Calculated properties

* 2H-LiTaSe2: GGA-PBEsol hole eff. mass (directional harmonic avg.) 0.736 m0, Hill shear modulus 52.81 GPa, Hill Young's modulus EH 128.6 GPa, elastic modulus C11 170.1 GPa, elastic modulus C12 41.65 GPa
* AlP (F-43m), on the lattice of AlAs: AM05 hole eff. mass (directional harmonic avg.) 0.313 m0